Calculated properties

- pristine Ru(0001), reaction [C4H9S]* + Ru(C6H6)(chd) → [C4H9S]Ru(C6H6)* + chd (Ru(C6H6)(chd) = (benzene)(1,3-cyclohexadiene)ruthenium) at a full inhibitor layer of butanethiol (bound by BuSH → C4H9S* + ½ H2; 5.7 per nm²), less one molecule per cell,, 1.57 nm² periodic slab model: rev-vdW-DF2//r2SCAN+rVV10 (remark: not checked against measurements; from a constrained structure, not a true saddle) transition-state energy (relative to the separated reactants) 3.59 eV, activation barrier (from the adsorbed state) 4.14 eV
- amorphous Al2O3 surface with OH at an areal density of 7.2 nm⁻², O atom (in CO2; bonded to C, and to Al of the surface) of reacted CO2 (turned into CHO3 (with OH from the slab, on Al)), surface coverage 0.90 nm⁻²: r2SCAN+rVV10 (remark: one small patch, and a learned potential made the glass; the surface is metastable, as it has a lower form; other products may be lower) bond length O-C 1.28 Å, bond length O-Al (to the surface) 1.89 Å, height above the adsorbate-free surface's top heavy atom -0.5 Å
- bond-switch-generated a-SiO2 of normal density, one CO2 molecule, static structure, most stable location in one simulation box, center-to-nearest-atom distance in undisturbed glass: 2.68 Å, shortest contact: C···O 2.73 Å: r2SCAN+rVV10 (remark: the glass is a bond-switching model) harmonic wavenumber of the guest with the glass held still (7th highest mode) 110 cm-1, harmonic wavenumber of the guest with the glass held still (8th highest mode) 90 cm-1, harmonic wavenumber of the guest with the glass held still (9th highest mode) 80 cm-1
- diamond cubic silicon (space group Fd-3m), Si_i–Au_Si complex, charge -1, atom: Si with 1 Au at 2.33 Å and 6 Si at 2.52 to 2.61 Å, part of the defect: HSE06 ΔSCF on r2SCAN geometries (remark: such values missed their lab check; one k-point can split like atoms by about 0.3 eV; the frozen core may make Si's shifts 10 to 20% too large) core-level Si 2p binding-energy shift (relative to the perfect crystal) -0.24 eV
- Al(CH3CH(CH2)CH3)2Cl adsorbate on the (110) face of NiAl terminated by aluminum and nickel: rev-vdW-DF2 zero-point energy change on adsorption -0.04 eV, net Bader charge on the adsorbate -0.24 e, work function change on adsorption (one adsorbate per 1.64 nm²) -0.07 eV, highest harmonic wavenumber of the adsorbate 3020 cm-1
- slab model of the monoclinic Hf0.5Zr0.5O2 (010) surface (P21/c, free-standing, 6 cation layers), Hf/Zr alternating plane by plane, after adsorption of 2 HF per side per 27 Å² cell: PBEsol on r2SCAN+rVV10 geometries (remark: not checked against measurements; sensitive to the arrangement of H) magnitude of the difference between its faces' vacuum levels 0.00 eV
- 2×1-reconstructed Ge(001), otherwise H-terminated, reaction PH3(g) → PH2* + H* (dissociative adsorption) at the two atoms of one dimer (bare Ge and bare Ge), 2.56 nm² simulation cell: r2SCAN+rVV10 (remark: not checked against measurements) adsorption energy before reaction (negative if bound) -0.96 eV, reaction energy (from the separated reactants to the product) -1.73 eV
- polar orthorhombic (Pca21) ZrO2 with Sb on 12.5% of the cation sites and compensating vacancies on 3.12% of the O sites, stress-free, one quasi-random Zr28Sb4O62 cell: LDA mean static permittivity (at fixed strain) 27.9, static permittivity along the long axis a (at fixed strain) 23.6, static permittivity along b (at fixed strain) 29.3, static permittivity along the polar axis c (at fixed strain) 30.9
- decomposition of C2H5* to CH3CH* and H* on the Sc/Si-terminated (010) surface of ScSi indexed with c < a < b: harmonic transition-state theory on optB88-vdW//rev-vdW-DF2 (remark: the same calculation in rev-vdW-DF2 missed its lab check on barriers) log10 of the forward rate constant in s⁻¹ (200 °C) -2.5, log10 of the forward rate constant in s⁻¹ (300 °C) 0.2, log10 of the forward rate constant in s⁻¹ (400 °C) 2.2, log10 of the backward rate constant in s⁻¹ (300 °C, per site at unit coverages) 5.9
- gas-phase dissociative ionization e⁻ + GeMe(OH)2 → GeMe(OH) + OH⁺ + 2 e⁻: r2SCAN-D4//ωB97X-D3(BJ) (remark: not checked against measurements) thermochemical threshold energy at 0 K 15.84 eV
- gas-phase C6F12O fragmenting into CF3CFC(O)CF(CF3)2 and atomic fluorine, parent molecule: perfluoro(2-methyl-3-pentanone): PBE0-D3(BJ)//ωB97X-D3(BJ) (remark: not checked against measurements) bond dissociation energy at 0 K 4.30 eV
- Pca2_1 ZrO2:Ta with 12.5% Ta and 3.12% charge-compensating vacancies, both on the cation sublattice, cell relaxed to zero stress, single Zr27Ta4O64 SQS, all units switched together through Pbcm, oxygen penetrating the cation planes: LDA (remark: not checked against measurements) switching barrier 125.7 meV per formula unit, energy of the reversed state relative to the start, with the dopants left in place 2.1 meV per formula unit, spontaneous polarization (half the charge switched along c) 65.5 μC/cm²
- In-Ga-Zn oxide (amorphous, 10:1:1 metal atomic ratio), O atom (bonded to 2 In and 1 Ga at 1.83 to 2.10 Å), quenched sample no. 1, free of defects: r2SCAN with semicore states (remark: such values missed their lab check; a learned potential made the glass) quadrupole coupling C_Q of ¹⁷O 4.82 MHz
- the Σ3 (112)[1-10] symmetric tilt grain boundary in bcc W: GGA-PBEsol (remark: the same calculation in r2SCAN missed its lab check) grain boundary energy 0.744 J/m²
- one Sr atom on a perfect hexagonal SiO2 bilayer sheet without a substrate, at the saddle point for penetration through the sheet: r2SCAN+rVV10 distance from the sheet's mid-plane 0.00 Å, Bader charge of Sr 1.28 e, Hirshfeld moment of Sr 0.24 μB, net spin moment 0 μB, shortest Sr-O distance 2.88 Å, shortest Sr-Si distance 3.46 Å
- beta-silicon nitride (space group P63/m), H_N center, N(2c) site on the C3 axis, q = +2, no phonon–carrier scattering, n_def = 1×10²⁰ cm⁻³, T = 300 K, BTE-RTA: PBEsol (partly with r2SCAN force constants) + T-matrix and Boltzmann transport (remark: the same calculation in r2SCAN missed its lab check on dopants that give free carriers; the defect's scattering is probably a little low; this method makes the pure crystal's conductivity far too high; rough, as a distortion around the defect is nearly unstable) phonon frequency (below which 50% of the heat is carried) 3.3 THz, phonon mean free path (below which 50% of the heat is carried) 180 nm
- an adlayer of atomic C on Ir(211), 1.09 nm² cell: rev-vdW-DF2 (remark: the surface itself rearranges; may be far too high, as forms that rebuild the surface were set aside) work function (11.0 per nm²) 5.52 eV, mean Bader charge per adsorbate (11.0 per nm²) -0.52 e, work function (14.6 per nm²) 5.82 eV, mean Bader charge per adsorbate (14.6 per nm²) -0.47 e
- Ge/Ti co-substituted Pca2₁ ZrO2 (Ge on 3.12% of cation sites, Ti on 3.12% of cation sites), at zero stress, single quasirandom Zr30GeTiO64 supercell without domain walls, tensor axes: 1 long axis, 3 along P (P = 0 in fluorite): r2SCAN+rVV10 (remark: not checked against measurements) elastic constant C11 305 GPa, elastic constant C22 364 GPa, elastic constant C33 370 GPa, elastic constant C23 117 GPa, elastic constant C13 85 GPa, elastic constant C12 109 GPa
- bare W(110) versus β-Si3N4(0001) with 6.0 OH and 6.0 NH per nm², initial uptake of tetrakis(dimethylamido)hafnium after the inhibitor bis(dimethylamino)dimethylsilane (100 Pa; a layer with a one-molecule gap in each cell wherever it stays), precursor at 10 Pa: transition-state theory on optB88-vdW//r2SCAN+rVV10 (no better than guessing on published processes) (remark: r2SCAN+rVV10 missed its lab check on sticking probabilities; first steps on ideal surfaces, not a film's selectivity; the slab has a lower form; this approach missed its lab check on selectivity; uptake on W(110) may be too high; uptake on hydroxylated Si3N4 may be too high) log10 of the uptake rate on W(110) over that on hydroxylated Si3N4 (150 °C) 0.0, log10 of the uptake rate on W(110) over that on hydroxylated Si3N4 (250 °C) 0.0, log10 of the uptake rate on W(110) over that on hydroxylated Si3N4 (350 °C) 0.0
- carbon dangling bond back-bonded to three silicon atoms near the interface of SiO2 with the (1-100) face of 4H-SiC, depth 1.4 Å in 4H-SiC, interface 2: HISS (remark: one site in one model; shallow levels aren't counted) stable charge with the Fermi level at the VBM of 4H-SiC 0.00 e, stable charge with the Fermi level at the CBM of 4H-SiC -1 e
- Mo(N(CH3)2)4 adsorbed on Mo(110) precovered with 24.0 B per nm², periodic surface cell of 1.75 square nanometres: rev-vdW-DF2 (remark: this method missed its lab check on clean surfaces; the search may have missed a lower arrangement of the layer) adsorption energy (negative if bound) -4.36 eV
- the aqueous cleavage of the Ge-O bond of GeH2(GeH3)-OH (a cluster model of germanium) by HF, 3 further explicit waters, etchant at 1 mol/L, associative path: PBE0-D3(BJ)/SMD//B3LYP-D4 (remark: this method missed its lab check) Gibbs energy of the reactant complex relative to the separated reactants (25 °C) 11.7 kJ/mol, Gibbs energy of the first transition state relative to the separated reactants (Ge-F forms and 4 H transfers, 25 °C) 63.4 kJ/mol, Gibbs energy of the intermediate relative to the separated reactants (adduct, 25 °C) 14.7 kJ/mol, Gibbs energy of the product complex relative to the separated reactants (25 °C) 13.8 kJ/mol
- amorphous Si2N2O surface with 1.7 NH2/nm², 3.4 OH/nm² and 3.4 NH/nm², etch step (*NH)2(*O)SiF + HF(g) → (*NH)(*O)SiF2 + *NH2 (HF breaking the Si-N back bond), on the Si atom starting with Si–F (1.59 Å), Si–O (1.64 Å) and Si–N (1.69, 1.71 Å) bonds, rupture of the 1.71 Å bond, 1.18 nm² per cell: r2SCAN+rVV10 (remark: not checked against measurements; one patch of a glass that a learned potential made; one site of one small amorphous model; the surface is metastable, as it has a lower form) adsorption energy before reaction (negative if bound) -0.66 eV
- wurtzite gallium nitride (space group P63mc), N_i center, charge +1, spin 1, about Cs symmetry, nucleus: Ga with 4 N at 1.92 to 1.95 Å, 4.58 Å from the atom with the most spin, mean of 2 alike: DD-PBE0 on HSE06 geometries quadrupole coupling eQVzz/h of ⁶⁹Ga -6.80 MHz, net spin on the atom (in its Voronoi cell) 0.003 electrons
- bare Cu(111), tetrakis(dimethylamido)hafnium adsorbed on a full inhibitor layer of 1-octanethiol (bound by OctSH → C8H17S* + ½ H2; 6.1 per nm²), less one molecule per cell,, 1.48 nm² cell, gas at 10 Pa: transition-state theory on optB88-vdW//r2SCAN+rVV10 (remark: not checked against measurements; with estimated vibrations) log10 of the equilibrium fractional coverage by the intact molecule, ignoring reactions (250 °C) -8.2
- dissociation of adsorbed SiH4 to adsorbed SiH3 and H on Rh(111) with 1.3 preadsorbed acetylacetonate ligands per nm², 1.57 nm² cell, acac: acetylacetonate: rev-vdW-DF2 (remark: this method missed its lab check on clean surfaces' barriers; a bond is so stretched that an adsorbate may be little more than its pieces; an adsorbed state may be short-lived; the path may rise further; only an estimate, as no saddle converged; further bonds break past the saddle) reverse activation barrier from the separately adsorbed products 2.52 eV
- silicon vacancy close to the Si(001)/HfO2 interface, on the Si side, 1.7 Å from interface 1 (HfO2 on the top (001) face of Si), site with 4 Si nearest neighbors: HSE (remark: one site in one model; this method missed its lab check) isotropic Si-29 hyperfine coupling of the atom with the most spin (charge state +1) -325.2 MHz
- aqueous cleavage of the Si-N bond of SiCl(OH)2-NHSiH3 (a cluster model of nitride with leftover Cl) by HF, 3 extra explicit H2O, [etchant] = 1 M, associative pathway: ωB97M-V/C-PCM//B3LYP-D4 (remark: this method missed its lab check) Gibbs energy of the reactant complex relative to the separated reactants (25 °C) 20.6 kJ/mol, Gibbs energy of the first transition state relative to the separated reactants (Si-F forms and 2 H transfers, 25 °C) 50.8 kJ/mol, Gibbs energy of the first intermediate relative to the separated reactants (adduct, 25 °C) 19.5 kJ/mol, Gibbs energy of the second intermediate relative to the separated reactants (adduct, 25 °C) -19.5 kJ/mol, Gibbs energy of the third transition state relative to the separated reactants (Si-N breaks, 25 °C) 0.1 kJ/mol, Gibbs energy of the product complex relative to the separated reactants (25 °C) -54.4 kJ/mol
- gas-phase reaction Hf(CH3)2Cp2 + SiH3NHSiH3 → Hf(N(SiH3)2)(CH3)Cp2 + CH4, second reactant: a molecular model of an imide bridge; surface modeled: silicon nitride: r2SCAN-D4//ωB97X-D3(BJ) (remark: not checked against measurements) activation enthalpy at 298 K (from separated reactants, singlet path) 47.7 kJ/mol
- a-In-Ga-O (cation ratio In:Ga = 1:1), O atom (bonded to 1 In and 2 Ga at 1.82 to 2.28 Å), quenched sample no. 4, free of defects: LAK on r2SCAN geometries (remark: such values missed their lab check; a learned potential made the glass) quadrupole coupling C_Q of ¹⁷O 5.51 MHz
- gaseous AlCl3(CO)⁺, doublet, cation of: carbonyltrichloroaluminium: ωB97X-D3(BJ) zero-point energy 0.339 eV, lowest harmonic wavenumber 68 cm-1, highest harmonic wavenumber 2383 cm-1
- fluorine interstitial in melt-quenched amorphous InGaZnO4 (3 K/ps), fluoride site at q = -1, F–In bond lengths 2.12 and 2.22 Å, Fermi level at the CBM, referenced to ½F2: HISS (remark: a learned potential made the glass; not checked against measurements; one site in one model) formation energy (charge -1) -3.97 eV